Calculated properties

| formula | symmetry | system | method | result |
|---|---|---|---|---|
| Ni8Ge3Si5 | Cm, monoclinic | -0.8% uniaxial strain along [010] | PBEsol | longest distance from Si to its first shell of neighbours 2.734 Å; mean transverse strain 0.326 % |
| AlMoCo6 | P4/mmm, tetragonal | - | PBE | formation energy -0.1 eV per atom |
| Nb2CN | R-3m, rhombohedral | +3.6% biaxial strain in the (0001) plane | PBE | computed band gap 0.0 eV |
| WSbI | P-6m2 | - | rev-vdW-DF2 | density 9.898 g/cm³; mean distance to the nearest neighbour 2.808 Å; lattice constant a 3.374 Å; lattice constant c 14.72 Å; mean distance from the Sb site to its 3 nearest neighbours 2.794 Å |